Calculated properties

C18H8B2N4O4 (P-1), pressurized to 2 GPa by r2SCAN+D3(BJ) (remark: without LO-TO splitting) -> ω_max(Γ) 3279 cm⁻¹
Mg3PbH2 (Cmcm) by HISS (remark: without LO-TO splitting) -> ω_max(Γ) 1354 cm⁻¹